DFT results

- HfTiO4 (hafnium titanate) (C2/m), (001) surface, t_film = 12.9 Å: DFT-HSE06 calculated VBM–CBM gap 4.8 eV; vs measured: HfTiO4 (orthorhombic, Pbcn): optical gap = 3.42 eV (film, annealed, indirect allowed transition, XPS Hf:Ti 0.38:0.62, optical absorption)
- Ag2CuIn(100) surface (I-4m2), t_film = 8.1 Å: PBE+D3 calculated VBM–CBM gap 0.0 eV
- Cd3MgTe4(11-20) surface (R3m), t_film = 4.6 Å: DFT-PBEsol calculated VBM–CBM gap 2.2 eV
- Al2As3Ga3P2(100) surface (Imm2), t_film = 6.0 Å: DFT-PBE calculated VBM–CBM gap 0.4 eV
- CdHg3Zn4Se8 (R3m): DFT-HSE06 calculated VBM–CBM gap 0.8 eV
- SbPO4 (antimony phosphate) (P21/m): HSE06@PBE calculated VBM–CBM gap 4.9 eV
- Ag2AsK4Sb (Amm2): DFT-HSE06 calculated VBM–CBM gap 1.7 eV
- Pb6S5Se(110) surface (P2/m), t_film = 3.7 Å: BLYP calculated VBM–CBM gap 0.7 eV
- SnSi2Ge3 (Imm2), (010) surface, 18.2 Å film, hydrogen-capped: DFT-HSE06 calculated VBM–CBM gap 1.1 eV
- MgCdZn2Se4 (Pm): HSE06@PBE calculated VBM–CBM gap 2.0 eV
- PdSeS (Pca21), (100) surface, 11.6 Å film: WC calculated VBM–CBM gap 0.0 eV; vs measured: bulk PdSeS (PdS2 type): band gap = 0.65 eV
- In2SSe2 (Cm), 2D sheet, number of layers: 1: HSE06@PBE calculated VBM–CBM gap 1.6 eV